## amorphous Ga-Zn-O with Ga:Zn = 5:1, O atom (bonded to 2 Ga and 1 Zn; 3.23 Å from the defect) at interstitial H (charge -1; as H on metal; nearest metals Ga at 1.5 Å, Ga at 2.7 Å, Ga at 2.8 Å, Ga at 3.2 Å and Zn at 3.4 Å)
LAK on r2SCAN geometries results
remark: such values missed their lab check; a learned potential made the glass; usually not the lowest form at this charge
quadrupole coupling C_Q of ¹⁷O: 5.44 MHz

## aluminium nitride (AlN), N-site P (PN), M_tot = 1 μ_B at q = +3, M_tot = 0 μ_B at q = +2
r2SCAN results
remark: the same atoms are lower as another defect; one charge would lose its carrier to a band; such energies were too low in their lab check
vertical emission energy if radiative (electron capture at charge +3): 4.27 eV
vertical photoionization energy (hole release from charge +3): 0.63 eV

## sinoite (disilicon dinitride oxide), Si-site Ni (NiSi), charge 0, spin 2, about C1 symmetry, nucleus: Si with 1 O at 1.61 Å and 3 N at 1.71 to 1.76 Å, 3.1 Å from the atom with the most spin
r2SCAN on HSE06 geometries results
remark: the isotropic part lacks core polarization
isotropic ²⁹Si hyperfine coupling a: 6.64 MHz
axial ²⁹Si hyperfine coupling b (A∥ = a + 2b): -0.28 MHz

## C vacancy near the interface of SiO2 on the polar faces of 4H-SiC (model 3), in 4H-SiC at a depth of 3.8 Å from its Si-face (0001) interface with SiO2 (no. 1), 4 Si in the site's first shell
HSE06 results
remark: one site in one model; this method missed its lab check
transition level above valence band of 4H-SiC (+2/+1): 1.26 eV
transition level below conduction band of 4H-SiC (+2/+1): 1.87 eV
transition level above valence band of amorphous SiO2 (+2/+1): 3.73 eV
transition level below conduction band of amorphous SiO2 (+2/+1): 3.74 eV
transition level above valence band of 4H-SiC (+1/0): 1.41 eV
transition level below conduction band of 4H-SiC (+1/0): 1.72 eV

## Si-N bond scission by aqueous NH3 in Si(OH)3-NH2 (a model cluster for Si3N4), extra explicit waters: 3, etchant: 1 M, mechanism: associative
LC-ωPBE-D3(BJ)/SMD//B3LYP-D4 results
remark: this method missed its lab check
Gibbs energy of the reactant complex relative to the separated reactants (25 °C): 16.3 kJ/mol
Gibbs energy of the first transition state relative to the separated reactants (Si-N forms, 25 °C): 52.4 kJ/mol
Gibbs energy of the intermediate relative to the separated reactants (adduct, 25 °C): 28.6 kJ/mol
Gibbs energy of the second transition state relative to the separated reactants (Si-N breaks, 25 °C): 53.6 kJ/mol
Gibbs energy of the product complex relative to the separated reactants (25 °C): 1.1 kJ/mol

## CH3C(CH2)(CH3)N* → CH3C(CH2)CH3* + N* on Mo(110) precovered with 23.2 B/nm², surface cell area 1.12 nm²
rev-vdW-DF2 results
remark: not checked against measurements
reaction energy (each species adsorbed separately): -0.28 eV

## tantalum(III) nitride (TaN) (P-6m2), Be impurity, chemical potentials bounded by the elemental phases or spontaneous vacancy formation, competing compounds not considered
r2SCAN results
remark: this method missed its lab check; this route is in doubt
equilibrium activation energy of diffusion by Ta vacancies, from its most stable site (Ta-rich): 5.69 eV
equilibrium activation energy of diffusion by Ta vacancies, from its most stable site (N-rich): 2.60 eV

## rock salt ZnO with Li on 4.17% of the cation sites and Y on 4.17% of the cation sites, stress-free, one quasi-random Zn44Li2Y2O48 cell
r2SCAN+rVV10 results
remark: this method missed its lab check
energy relative to the wurtzite phase: 111.6 meV per formula unit

## α-cristobalite SiO2(101) with 4.9 NH2 per nm², etch step (*O)SiF3 + HCl(g) → *OH + SiClF3(g) (HCl breaking the last Si-O back bond; once the site has reacted with 2 HF), 1.63 nm² cell
HSE06-D3(BJ)//r2SCAN+rVV10 results
remark: the surface is metastable, as it has a lower form
computed gap of the thin slab with its surface states (before the step): 6.13 eV
highest occupied level of the slab (before the step, relative to vacuum): -6.96 eV
lowest unoccupied level of the slab (before the step, relative to vacuum): -0.83 eV
computed gap of the thin slab with its surface states (at the transition state): 6.18 eV
computed gap of the thin slab with its surface states (after the step, with any gaseous product gone): 6.06 eV
highest occupied level of the slab (after the step, with any gaseous product gone, relative to vacuum): -6.80 eV

## interstitial B in the subsurface of Al-terminated NiAl(100), B coverage of 1.5 atoms/nm², most favorable site at most 2.15 Å beneath the surface
rev-vdW-DF2 results
remark: a host atom moved far off its site; metastable, as a structure with a displaced host atom lies lower
vibrational frequency of B in the fixed host (lowest of three modes): 358 cm⁻¹
vibrational frequency of B in the fixed host (middle of three modes): 466 cm⁻¹
vibrational frequency of B in the fixed host (highest of three modes): 584 cm⁻¹

## Mo(CH2CHCH2)4 + CH3OH → Mo(CH2CHCH2)3(CH3O) + CH3CHCH2 (gas-phase protonolysis)
r2SCAN-D4//ωB97X-D3(BJ) results
remark: the same calculation in ωB97M-V missed its lab check on activation energies
activation enthalpy at 298 K (from separated reactants, singlet path): 39.7 kJ/mol

## bixbyite diindium trioxide (Ia-3), O-site C (CO), M_tot = 1 μ_B at q = +3, M_tot = 0 μ_B at q = +2
HSE06 results
remark: it has rearranged away from the named sites; a lower state was found; one charge is never the lowest (negative U); from an extrapolated curve; such values missed their lab check
relaxation energy (charge +2, from the geometry of charge +3): 0.93 eV
Huang Rhys factor (charge +2, from the geometry of charge +3): 45

## Ti2AlC (P63/mmc), MAX phase, shear on the (0001) plane in the [2-1-10] direction, all other stress components relaxed
PBEsol results
true shear stress (at 1.4% shear strain): 1.62 GPa
true shear stress (at 3.5% shear strain): 3.97 GPa
true shear stress (at 7% shear strain): 7.39 GPa
true shear stress (at 10.5% shear strain): 9.82 GPa
true shear stress (at 12.2% shear strain): 10.5 GPa
true shear stress (at 14% shear strain): 10.8 GPa

## palladium monosilicide (PdSi) (Pnma), structure type MnP, lattice parameters b < a < c, [010] tensile test under uniaxial stress conditions
r2SCAN results
remark: not checked against measurements; in r2SCAN an instability sets in before the peak
engineering tensile strain at the peak stress: 20 %

## Ga in place of one Ru atom in the top plane of the Ru(10-11) surface
r2SCAN+rVV10 on rescaled rev-vdW-DF2 geometries results
remark: the same calculation in rev-vdW-DF2 missed its lab check on pure metals
substitution energy (Ga taken from gaseous GaH3 minus 3/2 H2, Ru returned to solid Ru): -3.28 eV
segregation energy (from the like site 4.4 Å deep, negative if this site is favored): -1.60 eV

## Si3N4 (β phase) (10-10), bare prior to replacing 2 N with 3 O (3.0 per square nanometre), recoil ejection of Si from the surface, kick along the outward normal to Si, 1 Si-N and 3 Si-O bonds to the surface, 1.04 Å below the highest atom, 1.32 nm² cell at 0 K, one trajectory at 22.08 eV recoil
r2SCAN molecular dynamics results
magnetic moment within the Si's atomic spheres (at 4.48 fs): 0.00 μB
magnetic moment within the Si's atomic spheres (at 9.55 fs): 0.26 μB
magnetic moment within the Si's atomic spheres (at 14.19 fs): 0.15 μB
magnetic moment within the Si's atomic spheres (at 20.14 fs): 0.00 μB
magnetic moment within the Si's atomic spheres (at 26.73 fs): 0.01 μB
magnetic moment within the Si's atomic spheres (at 33.18 fs): 0.11 μB

## the reaction cyclo[CH(SiH)CHCHCHCH]* → cyclo[CH(Si)CHCHCHCH]* + H* on Si-terminated Mo5Si3(110)
optB88-vdW//rev-vdW-DF2 results
remark: not checked against measurements
reaction energy (each species adsorbed separately): -0.16 eV

## polar Pca2_1 ZrO2(111) slab between the (0001) faces of two ruthenium electrodes shorted together, 6 cation planes thick, hcp Ru strained to fit the film, abrupt single-domain model, polarization counted from cubic fluorite, with 1/2 O removed and 1/2 N added for each outermost cation at its top interface, polarized toward the top interface, at the interface that the polarization points toward
r2SCAN+rVV10 results
remark: not checked against measurements
areal density of contacts from the film's N to the electrode's Ru: 13.1 per nm²
shortest length of contacts from the film's N to the electrode's Ru: 2.03 Å
mean length of contacts from the film's N to the electrode's Ru: 2.07 Å
areal density of contacts from the film's O to the electrode's Ru: 2.2 per nm²
shortest length of contacts from the film's O to the electrode's Ru: 2.14 Å
mean length of contacts from the film's O to the electrode's Ru: 2.14 Å

## amorphous In-Zn-O with In:Zn = 2:1, H atom (of a hydroxyl; nearest O at 0.997 and 1.69 Å; its O has In at 2.08 Å (which has 5 O), In at 2.10 Å (5 O)) at interstitial H (charge +1; as a hydroxyl; nearest metals Zn at 2.5 Å, In at 2.6 Å, In at 2.7 Å, In at 3.1 Å and Zn at 3.1 Å)
r2SCAN results
remark: such values missed their lab check, which had only other elements; a learned potential made the glass; includes a lasting rearrangement of the glass
quadrupole coupling C_Q of ²H: 0.199 MHz
field-gradient asymmetry η: 0.11

## bare monoclinic HfO2(001), C atom (bonded to 3 H and N; C-N 1.46 Å; one of 2 alike) of intact adsorbed SiMe2(NMe2)2, coverage 0.95 per nm²
PBEsol ΔSCF on r2SCAN+rVV10 geometries results
remark: not checked against measurements; the surface is metastable, as it has a lower form; a bond of the surface opens
core-level C 1s binding-energy shift (relative to C bonded to 3 H and N in gaseous SiMe2(NMe2)2): 0.19 eV

## bare Si0.5Ge0.5(100), with buckled dimers (p(2×2)), surface Si atom (bonded to 3 Ge, and to Cl of the adsorbate; 0.5 Å below the adsorbate-free surface's top heavy atom) beside reacted SiCl4 (split into Cl3Si (on Ge) and Cl (on Si)), coverage 0.82 per nm²
r2SCAN ΔSCF on r2SCAN+rVV10 geometries results
remark: its lab check passed, but had no case like this; one random arrangement of the alloy; other products may be lower
core-level Si 2p3/2 binding energy (from the vacuum level of the adsorbate-free surface, calibrated to one measured line): 105.04 eV
core-level Si 2p3/2 binding-energy shift (relative to the substrate's own line): 0.83 eV
initial-state part of the Si 2p3/2 shift (relative to the substrate's own line): 0.66 eV
final-state (screening) part of the Si 2p3/2 shift (relative to the substrate's own line): 0.17 eV

## reaction AlH3(N(CH3)3)* → AlH3* + N(CH3)3* on Al/Co-terminated CoAl(110) precovered with 3.3 PF3 per nm², surface cell area 0.91 nm²
harmonic transition-state theory on rev-vdW-DF2 results
remark: this method missed its lab check on clean surfaces' barriers; no saddle, and the path may rise further; may be too fast, as any rise to the separated fragments isn't counted
log10 of the forward rate constant in s⁻¹ (200 °C): 4.2
log10 of the forward rate constant in s⁻¹ (300 °C): 6.1
log10 of the forward rate constant in s⁻¹ (400 °C): 7.4
log10 of the reaction probability per collision from the gas (300 °C, if the layer doesn't block it): 0.0

## gallium monoarsenide (GaAs), C–vacancy complex (CAs–VAs), M_tot = 0 μ_B at q = +2, M_tot = 1 μ_B at q = +1
r2SCAN results
remark: one charge is never the lowest (negative U); such values missed their lab check
emission width at 0 K (electron capture at charge +2): 0.12 eV

## Ir(111), with a quarter layer of O in fcc hollows (2×2), Br atom (bonded to 3 Ir of the surface; Br-surface Ir 2.54 to 2.80 Å) of reacted SiBr4 (split into Br2Si (on Ir and O) and 2 × Br (on Ir)), coverage 0.98 per nm²
r2SCAN ΔSCF on r2SCAN+rVV10 geometries results
remark: not checked against measurements; other products may be lower
core-level Br 3d5/2 binding-energy shift (relative to Br bonded to Si in gaseous SiBr4, after adding the adsorbate-free surface's work function): -2.36 eV
initial-state part of the Br 3d5/2 shift (relative to Br bonded to Si in gaseous SiBr4, after adding the adsorbate-free surface's work function): 0.99 eV
final-state (screening) part of the Br 3d5/2 shift (relative to Br bonded to Si in gaseous SiBr4, after adding the adsorbate-free surface's work function): -3.35 eV

## lone Mg adatom on stepped Hf(0001) at the B step (triangular microfacet)
transition-state theory on RPBE with PBEsol's prefactor results
remark: the same calculation in r2SCAN+rVV10 missed its lab check on barriers
rate per path of hopping on the terrace (25 °C): 2.5e+10 s⁻¹
rate per path of hopping on the terrace (100 °C): 6.7e+10 s⁻¹

## a parallel bilayer of GaSe-type AlS on HfS2 sliding from AbC AbbA to AbC BccB stacking, sites lettered from the bottom, anions in capitals, strained to a common lattice
LDA results
remark: not checked against measurements
lattice constant: 3.538 Å
change in the electrostatic potential step (vacuum above minus below): -79.5 mV
switchable 2D polarization (half the magnitude of the change in the vertical dipole per area): 0.352 pC/m
sliding barrier (out of AbC AbbA stacking): 22.63 meV per unit cell
sliding barrier per area (out of AbC AbbA stacking): 2.088 meV/Å²
sliding barrier (out of AbC BccB stacking): 4.70 meV per unit cell

## Ga2O3 (amorphous), O atom (bonded to 3 Ga; 3.74 Å from the defect) at an O vacancy (charge 0; the missing O was bonded to 3 Ga; nearest metals Ga at 1.6 Å, Ga at 1.8 Å, Ga at 2.1 Å, Ga at 3.1 Å and Ga at 3.3 Å)
r2SCAN results
remark: such values missed their lab check; a learned potential made the glass
quadrupole coupling C_Q of ¹⁷O: 5.86 MHz
field-gradient asymmetry η: 0.69

## clean cobalt (0001) surface, ordered monolayer of the phosphonic acid C11H26NO3P (R-PO(OH)2 → RPO3H* + ½ H2, R = 11-aminoundecyl), molecular coverage 4.76 nm⁻², 1 per periodic cell
optB88-vdW on rev-vdW-DF2 geometries results
remark: not checked against measurements; noisy by about 0.05 eV
work function of the uncoated surface: 5.24 eV

## aqueous cleavage of the Si-O bond of Si-OH at a bridgehead of the cage Si(OSiH2O)3SiH (a cluster model of SiO2) by H3PO4, extra explicit waters: 3, etchant: 1 M, mechanism: associative
ωB97M-V/SMD//B3LYP-D4 results
remark: this method missed its lab check; in ωB97M-V/SMD it lies below a neighboring minimum, so is no barrier from that side
Gibbs energy of the second transition state relative to the separated reactants (H transfer, 25 °C): 61.2 kJ/mol

## encounter complex in the gas-phase protolytic reaction of ScClF2 with HF yielding ScF3 and HCl, singlet spin state
ωB97X-D3(BJ) results
entropy at 298 K and 1 bar relative to the separated reactants: -130.1 J/(mol K)
total Hirshfeld charge on the first reactant's atoms: -0.10 e

## amorphous Ga-Zn-O with Ga:Zn = 1:5, O atom (bonded to 1 Ga and 3 Zn at 1.87 to 2.09 Å) (the higher in coupling of 2 such), quenched structure 4, no defects
r2SCAN with semicore states results
remark: such values missed their lab check; a learned potential made the glass; the sign means little, as η is near 1
quadrupole coupling C_Q of ¹⁷O: 2.72 MHz

## 4H-carborundum, complex formed by C-site Cl and Si-site vanadium, 4H polytype, charge 0, spin 1, on the quasi-cubic site of C and the quasi-cubic site of Si, about Cs symmetry, nucleus: Cl with 2 Si at 2.23 to 2.24 Å and 1 V at 2.35 Å, part of the defect, 2.35 Å from the atom with the most spin
r2SCAN on HSE06 geometries results
remark: the isotropic part lacks core polarization; in a test radical the isotropic part was over 25% off the all-electron value
isotropic ³⁵Cl hyperfine coupling a: -1.05 MHz
axial ³⁵Cl hyperfine coupling b (A∥ = a + 2b): -0.67 MHz